First-principles data

When Cu(110) + 2.8 O/nm² (adsorbed on the bare surface) (surface area of 0.72 nm² per cell) is calculated with r²SCAN+rVV10 (remark: a rebuilt layer, which a real surface needn't reach; from a provisional projection), the mean ICOHP of the intact back bonds to Cu before the modification (surface Cu bonded to 1 O of the added atoms) is -0.93 eV and the mean ICOHP of the intact back bonds to Cu after the modification (surface Cu bonded to 1 O of the added atoms) is -0.83 eV.